Calculated properties

| formula | symmetry | theory | remark | ΔE_mix vs. Immm Ca2HgO3 and Immm Ca2MnO3 [meV per atom] |
|---|---|---|---|---|
| monoclinic Ca4MnHgO6 | No. 12 | LDA | doubtful: the cell and its end members may not have kept one structure | -15.10 |